Calculated properties

When NbWCo10 (space group P312) (at 1.5 GPa) is calculated with r2SCAN, the net magnetization is 1.15 μB per atom.